DFT results

## CH3OH* → CH2OH* + H* on Ru(0001) precovered with 11.8 F/nm², 1.02 nm² cell
harmonic transition-state theory on RPBE//rev-vdW-DF2 results
remark: the layer rearranges into a higher form than its reference, and a lower one may exist; the barrier may be too high, as the path starts above the reactants' lowest state
log10 of the reverse rate constant in s⁻¹ at 300 °C, per site at unit coverages: 12.3

## Si3H8* → SiH3SiH2* + SiH3* step on Si-terminated tetragonal-phase WSi2(112) at a CH3 pre-coverage of 4.8 nm⁻², 1.24 nm² cell
rev-vdW-DF2 results
remark: the barrier may be too high, as the path starts above the reactants' lowest state; the layer rearranges into a higher form than its reference, and a lower one may exist; DFT didn't follow the whole path
Si–Si distance at the transition state (breaking bond): 2.55 Å
magnitude of the imaginary frequency at the transition state in the rigid-slab approximation: 175 cm^-1
net Bader charge of the adsorbate at the transition state: 0.00 e
ZPE(TS) − ZPE(reactant state): -0.03 eV